r2SCAN+rVV10 gives the reaction O-H* + O-WF5* → (O)2WF4* + HF (later ligand exchange; following O-H* + WF6 → O-WF5* + HF; the grafted W is bonded to one O of the surface) on amorphous SiO₂ with 4.1×10¹⁴ OH/cm² (1.45 nm² surface cell) (remark: one patch of a glass that a learned potential made) an interatomic distance of the newly created W-O bond in the reaction product of 1.89 angstrom.